NiSiTeO$_6$ (0001) (P312) by r2SCAN -> energy of adsorption of OH 0.90 eV